First-principles data

Task: estimate the PBEsol result for a NbGaSi₂(0 0 1) slab [#4] (10.0 Å film).
Answer: E_vac − E_F 4.41 eV

Task: estimate the r2SCAN result for the (110) surface of Fe3CoB2 [Fmm2] (7.0 Å film) (remark: doubtful).
Answer: E_vac − E_F 4.23 eV

Task: estimate the PBE result for a SnAl₃(1 0 0) slab [#139] (8.5 Å film).
Answer: E_vac − E_F 4.01 eV

Task: estimate the PBEsol result for a L10 CuAu(1 1 0) slab (12.0 Å film).
Answer: E_vac − E_F 5.01 eV

Task: estimate the PBEsol result for the (0001) surface of SnGe [R-3m] (21.5 Å film, hydrogen-capped) (remark: doubtful).
Answer: E_vac − E_F 4.63 eV

Task: estimate the PBE result for a Mo₂WN₃(11-20) slab [#187] (4.3 Å film).
Answer: E_vac − E_F 4.17 eV

Q: What does PBEsol give for a TaHfC₂(11-20) slab [#166] (9.6 Å film)?
A: The E_vac − E_F is 3.81 eV.

Q: What does r2SCAN give for a TaYC₂(10-10) slab [#166] (4.7 Å film)?
A: The E_vac − E_F is 3.98 eV.